Calculations on a neutral missing P atom in high-pressure vanadyl diphosphate (P-rich) with r2SCAN+U yield a defect formation energy of 8.91 eV.
Calculations on a neutral Te vacancy in HfGeTe (P4/nmm) (Te-rich) with r2SCAN yield a defect formation energy of 3.42 eV.